DFT results

When LiBS2 in P3m1 is calculated with rev-vdW-DF2, the volume is 15.1 Å3/atom. We ran PET-OMAD-S (machine-learned potential) on Ag3Pd3AuSb in Pmmm and found that its volume is 16.3 Å3/atom. We ran PET-OMat-S (machine-learned potential) on ordered In0.75Ga0.25Te0.5Se0.5 in F222 and found that its volume is 30.5 Å3/atom. We ran SCAN on MgLiSn in F-43m and found that its volume is 21.6 Å3/atom. We ran DFT-PBEsol on Hf2Zr2WC5 in R-3m and found that its volume is 11.9 Å3/atom. When Ti2PdZn in P4/mmm is calculated with DFT (r2SCAN), the volume is 15.4 Å3/atom. When FePt2Ni in P-6m2 is calculated with SevenNet-l3i5 (machine-learned potential), the volume is 13.6 Å3/atom. We ran DFT-PBEsol on PtNiGeSi in Pm and found that its volume is 13.9 Å3/atom.